Simulation summary

HSE06-D3(BJ)//r2SCAN+rVV10 gives the etch step Cl(g) → Cl (on its neighbour Si), with none of the surface's bonds parted (the first reaction of Cl• near the Si-Si back bond of (*GeCl)(*Si)2SiCl) on Si0.5Ge0.5(100) 2×1 with a single Cl bonded to each dimer atom (near the site: one Si atom starts bonded to Si at 2.35, Ge at 2.38, Ge at 2.40, Ge at 2.40 Å, 1.22 nm² cell) (remark: this method missed its lab check on barriers; another bond may react more easily; its electronic state is in doubt; one random arrangement of the alloy; semilocal DFT tends to lower or remove radicals' barriers; the etchant has already bound at the start; the saddle may be that of another motion) an activation barrier from the start of the path of 0.00 eV.

DFT-r2SCAN predicts that a Ga atom (bonded to 5 O; 3.52 Å from the defect) at interstitial H (charge +1; as a hydroxyl; nearest metals Ga at 2.2 Å, Zn at 2.4 Å, Ga at 2.7 Å, In at 2.8 Å and In at 2.9 Å) in amorphous In-Ga-Zn-O (In:Ga:Zn = 1:4:1) (remark: such values missed their lab check; a learned potential made the glass) has a ⁷¹Ga quadrupolar coupling constant C_Q of -11.3 MHz and an EFG tensor asymmetry of 0.25.